Computed values

crystal; symmetry; functional; adsorption energy of N by BEEF-vdW [eV]
NdNi2Si2(103); I4/mmm, no. 139; BEEF-vdW, on RPBE's structures; -0.76